HSE06 hybrid DFT run on AlCu2Ba (#12) finished: theoretical band gap = 0.00 eV
rVV10 run on USeO5 (#11), two-dimensional crystal, 1 monolayer (remark: doubtful) finished: electron effective mass = 7.53 m_e
r2SCAN+D3(BJ)-ATM run on AgZr2S4 (#227), Se replacing S (Se_{S}), substituted fraction x = 1/32 finished: density of states within about 0.4 eV of the Fermi level = 0.396 states/eV per atom
r2SCAN+SOC run on MoTi5 (110) (#2), 7.9 Å slab finished: work function = 3.86 eV
HSE06 hybrid DFT run on MoTiS2Te2 (#187) finished: largest spin moment on one atom = 0.075 μB
DFT (PBEsol) run on Pb3S2Te (C2/c), (010) surface, 19.5 Å film finished: ionization potential = 4.57 eV
r2SCAN+rVV10 run on Y2Co12P7 (P-6), S substituting for P (site 1 of 3), 1 in 14 (remark: doubtful: it includes the strain energy of another functional's geometry) finished: substitution energy = 0.73 eV
rVV10 run on NbTe5 (#63) finished: volume = 32.6 Å³/atom
r2SCAN meta-GGA run on AlAuS2 (#84), neutral missing Au atom (v_{Au}), calculated in a cell of 32 atoms finished: net spin moment of the cell = 1 μB, largest spin moment on one atom = 0.220 μB
WC run on VNi2Al3 (P4/mmm), (110) surface, 5.9 Å film (remark: doubtful) finished: magnetic moment = 0.18 μB/atom
r2SCAN meta-GGA run on AgAu4Nb (110) (#123), 4.1 Å slab (remark: doubtful) finished: density of states within about 0.2 eV of the Fermi level = 0.343 states/eV per atom
GFN1-xTB (tight binding) run on W3VS7Se (Pm), neutral S vacancy (site 2 of 7), 24-atom cell (remark: doubtful: it relaxed to a cell whose proportions differ from the given one's by over 8%) finished: density of states within about 0.4 eV of the Fermi level = 0.446 states/eV per atom